## Ru4Ge3Si (space group R3), +1% biaxial strain in the (0001) plane
r²SCAN results
lattice parameter along the a axis: 6.917 angstrom
lattice parameter c: 8.232 angstrom
D_calc: 9.497 g/cm^3
mean nearest-neighbor separation: 2.424 angstrom
minimum distance from Ru to its nearest neighbors: 2.393 angstrom
longest Ru–neighbour distance in the first coordination sphere: 3.008 angstrom

## ordered In0.5Ga0.5P0.5Sb0.5 (space group #160)
GGA-PBEsol results
lattice parameter along the a axis: 4.213 angstrom
lattice parameter c: 21.13 angstrom
D_calc: 5.174 g/cm^3
mean nearest-neighbor separation: 2.552 angstrom
minimum distance from Ga to its nearest neighbors: 2.513 angstrom
longest Ga–neighbour distance in the first coordination sphere: 2.648 angstrom

## ordered Hf0.5Ti0.5O2 (space group #7), +1% strain applied along the [100] axis
GGA-PBE results
lattice parameter along the a axis: 5.026 angstrom
b lattice parameter: 4.967 angstrom
lattice parameter c: 5.357 angstrom
D_calc: 7.263 g/cm^3
mean nearest-neighbor separation: 1.928 angstrom
minimum distance from O to its nearest neighbors: 1.847 angstrom
expt.: unstrained Hf0.5Ti0.5O2 (Pbcn): density 7.21 g/cm³

## CdPbO2 (space group P21/m)
GGA-PBEsol results
remark: doubtful
lattice parameter along the a axis: 5.196 angstrom
b lattice parameter: 3.957 angstrom
lattice parameter c: 7.385 angstrom